Computed values

Q: What does vdW-DF2 give for PtTiTe4 [No. 10] (remark: doubtful: it includes the strain energy of another functional's geometry)?
A: The formation energy is -0.2 eV/atom.

Task: estimate the DFT-PBE result for LiFe6Ga4 [R-3m] (-3% biaxial strain in the (0001) plane).
Answer: net spin moment 1.1 μB per atom

Q: What does GW (G0W0 from PBE) give for Ga4ScYN6 [No. 8]?
A: The computed band gap is 3.6 eV.

Task: estimate the DFT-r2SCAN result for Hf5NbN6 [C2/m].
Answer: electronic density of states near the Fermi level (within about 0.4 eV) 0.269 states/eV per atom